AsMg2Ni10P3 [C2, monoclinic]
functional: r2SCAN
mean bond length at the P site for 7-fold coordination: 2.243 Å
mean bond length at the As site for 7-fold coordination: 2.328 Å